formula  space group  system  functional  remark  result  experimental value
BiSbTe3  No. 160  nanosheet, 3 layers  PBEsol+D3  doubtful  electron affinity χ 4.5 eV  -
vacancy-ordered double perovskite Cs2SnBr6  Fm-3m  -  PBEsol  -  calculated largest energy gap near the Fermi level 2.292 eV; calculated occupied-unoccupied gap 1.264 eV  -
MnFe2Co  P3m1  (11-20) surface, 7.3 Å film  PET-OMat-S (machine-learned potential)  -  surface energy σ 2.7 J m⁻²  -
Heusler GeMnNi2  -  (110) face, 8.2 Å film  PBE  -  magnetic moment per atom 1.1 μB per atom  -
Cl3PSc2  No. 123  Pb_Sc, 1 in 8  PBEsol  doubtful  N(E) within ~0.4 eV of EF 0.328 states/eV per atom  -
C2GeSi3  No. 44  (100) face, 8.0 Å film  PBEsol  -  electron affinity χ 5.0 eV  -
Ag3In2Sn  No. 123  Hg_In, 1 in 8  PBEsol  doubtful  substitutional energy -0.1 eV  -
SrHfO3  Imma  -  PBE  -  theoretical density 7.504 g/cc; average nearest-neighbor distance ⟨dNN⟩ 2.177 Å; cell length a 5.824 Å; b 8.183 Å; lattice constant c 5.834 Å; mean separation ⟨d⟩ between hafnium and its 6 closest neighbors 2.088 Å  SrHfO3 (perovskite): density = 7.74 g/cm³ (from unit-cell volume)